DFT results

DFT-r2SCAN predicts that Li2TlAlSe4 (I-4) (-1% biaxial strain in the (001) plane) has a lowest optical phonon at the zone centre (negative if imaginary) of 59.22 cm⁻¹, a mean electronic relative permittivity of 5.908 and a long-wavelength refractive index (mean over directions) of 2.431.